CdTe, -1% biaxial strain in the (110) plane | HSE | calculated minimum direct band gap: 1.318 eV [expt.: unstrained CdTe (F-43m): band gap = 1.45 eV (bulk)]
β-tin Ge | GFN1-xTB (tight binding) | calculated band gap: 0.00 eV